Calculated properties

r2SCAN+U+V gives CuCaF<sub>4</sub> [I4/mcm] (element: Cu) an average Hubbard interaction ⟨U⟩ by the linear-response (LR) method at the r2SCAN level of 6.33 eV and a mean linear-response V (metal–ligand, r2SCAN) of 1.84 eV.